PET-OMat-S (machine-learned potential) gives the (100) surface of KH2MnPO5 (Pmn21) (11.3 Å film) (remark: not the ground state) a surface energy of 0.41 J m⁻².

r²SCAN+D3(BJ)-ATM+SOC predicts that the In2Al(001) surface (C2/c) (6.7 Å thick layer) has a surface energy of 0.62 J m⁻².

PET-OMat-S (machine-learned potential) predicts that the (100) surface of Ag2InGaTe4 (I-42m) (12.5 Å film) has a surface energy of 0.38 J m⁻².

r2SCAN meta-GGA gives the Cu4MnSe4(001) surface (I-42m) (22.2 Å thick layer) a surface energy of 0.65 J m⁻².

HISS gives the Ga2PBi(110) surface (I-42d) (10.4 Å thick layer) (remark: doubtful: it includes the strain energy of another functional's geometry) a surface energy of 0.61 J m⁻².

MS1 predicts that the hexagonal LaH3O3(0001) surface (3.8 Å thick layer) has a surface energy of 0.34 J m⁻².

r2SCAN meta-GGA predicts that the HfTa2Nb2C5(010) surface (C2/m) (9.0 Å thick layer) has a surface energy of 1.62 J m⁻².

r2SCAN meta-GGA gives the ScPd7As2(100) surface (I4/mmm) (8.0 Å thick layer) a surface energy of 1.31 J m⁻².

optB88-vdW predicts that the Hf2RuSi2(010) surface (C2/m) (8.0 Å thick layer) (remark: doubtful: it includes the strain energy of another functional's geometry) has a surface energy of 2.50 J m⁻².

vdW-DF3-opt1 gives the (001) face of michenerite (PdBiTe) (10.0 Å thick layer) (remark: doubtful: it includes the strain energy of another functional's geometry) a surface energy of 0.62 J m⁻².

MACE-MPA-0 (machine-learned potential) gives the FeCr2Se4(110) surface (C2/m) (10.2 Å thick layer) a surface energy of 0.51 J m⁻².

r2SCAN meta-GGA gives the MgAgCu2(100) surface (I4/mmm) (7.7 Å thick layer) a surface energy of 1.16 J m⁻².

DFT (PBEsol) predicts that the AuAgIn(110) surface (I4mm) (4.5 Å thick layer) has a surface energy of 0.76 J m⁻².

SevenNet-l3i5 (machine-learned potential) predicts that the NaCrF6(001) surface (Fm-3m) (8.1 Å thick layer) has a surface energy of 0.08 J m⁻².

r2SCAN meta-GGA gives the Cu2ZnSiS3Te(010) surface (Cm) (3.8 Å thick layer) a surface energy of 0.48 J m⁻².

DFT (PBEsol) predicts that the Hf3Nb2C3N2(001) surface (I4/mmm) (11.3 Å thick layer) has a surface energy of 2.25 J m⁻².

HSE06 hybrid DFT predicts that the (100) surface of LaIrGe2Si (I4mm) (8.8 Å film) (remark: doubtful: it includes the strain energy of another functional's geometry) has a surface energy of 1.21 J m⁻².

MEAM (force field) predicts that the MnCo8(001) surface (I4/mmm) (3.5 Å thick layer) has a surface energy of 1.86 J m⁻².

HSE06 hybrid DFT predicts that the (110) surface of MnFeGa (I4mm) (5.5 Å film) (remark: doubtful: it includes the strain energy of another functional's geometry) has a surface energy of 0.51 J m⁻².

HSE06 hybrid DFT predicts that the Y5ZrN6(010) surface (C2/m) (15.3 Å thick layer) (remark: doubtful: it includes the strain energy of another functional's geometry) has a surface energy of 2.18 J m⁻².

rMS-RPBEl gives the InAuAs2(010) surface (C2/m) (3.7 Å thick layer) (remark: doubtful: it includes the strain energy of another functional's geometry) a surface energy of 0.38 J m⁻².

DFT (PBEsol) predicts that the (10-10) surface of LaPdAg2In4 (R-3m) (4.0 Å film) has a surface energy of 1.01 J m⁻².

MEAM (force field) gives the Pt2Cu(100) surface (Pnma) (7.6 Å thick layer) a surface energy of 2.08 J m⁻².

r2SCAN meta-GGA gives the Zr2Ti3Ge4(010) surface (P21/c) (3.4 Å thick layer) a surface energy of 2.14 J m⁻².

vdW-DF3-opt2 predicts that the (001) surface of Rh2ZnIn5 (P42/m) (7.1 Å film) (remark: doubtful: it includes the strain energy of another functional's geometry) has a surface energy of 1.24 J m⁻².

r2SCAN meta-GGA gives the Pu2Ni2Sn(100) surface (P4/mbm) (3.5 Å thick layer) (remark: not the ground state) a surface energy of 1.24 J m⁻².

MACE-MPA-0 (machine-learned potential) gives the Ca2V2O7(110) surface (C2/m) (16.7 Å thick layer) a surface energy of 0.52 J m⁻².

HSE06 hybrid DFT gives the K2VBr6(110) surface (C2/m) (11.7 Å thick layer) a surface energy of 0.05 J m⁻².

HSE06 hybrid DFT gives the (110) surface of MgHfZn2 (Fm-3m) (4.6 Å film) (remark: doubtful: it includes the strain energy of another functional's geometry) a surface energy of 1.15 J m⁻².

HSE06 hybrid DFT gives the BeZnTe2(110) surface (I-42d) (8.3 Å thick layer) a surface energy of 0.34 J m⁻².

PET-OMat-S (machine-learned potential) predicts that the HfAg(001) surface (P4/nmm) (6.5 Å thick layer) has a surface energy of 2.44 J m⁻².

HSE06 hybrid DFT gives the AgCd2AlO4(100) surface (I-42m) (10.1 Å thick layer) a surface energy of 1.20 J m⁻².